At the HSE06 ΔSCF on r²SCAN+rVV10 geometries level, an Al atom (bonded to 3 C, and to O of the surface) of intact adsorbed AlEt3 on amorphous Al2O3 surface with OH at an areal density of 7.2 nm⁻² (adsorbate coverage of 0.90 per nm²) (remark: its lab check passed, but had no case like this; one small patch, and a learned potential made the glass; the surface is metastable, as it has a lower form; its calibration, in a metal, may not carry over) shows a core-level Al 2p3/2 binding energy (from the vacuum level of the adsorbate-free surface, calibrated to one measured line) of 76.80 eV.